DFT results

| Formula | Case | Functional | Remark | Result |
|---|---|---|---|---|
| β-Si3N4(0001) with 6.0 NH2/nm² and 6.0 NH/nm² | band of the scissor of NH2 bonded to Hf and Si (3 modes per cell) at the reacting site after the step N-H* + HfCl4 → N-HfCl3* + HCl, 1.5 nm² supercell | GGA-PBEsol | not checked against measurements; the product may have lower forms; rough, from few k-points | infrared intensity per cell, sum of the two in-plane polarizations 23 km/mol |
| low-density a-SiO2 | reaction Si-O + NH3 → Si-NH2 + H-O of one molecule with one Si-O bond, one typical bond, r = 1.63 Å, θ(Si–O–Si) = 136°, nearest neighbors of attacked Si: 4 O, of leaving O: 2 Si | rev-vdW-DF2 on r²SCAN+rVV10 geometries | the same calculation in r2SCAN+rVV10 missed its lab check on reaction energies; the glass is a bond-switching model | ΔrE relative to the infinitely separated molecule and glass, negative if exoergic 0.86 eV |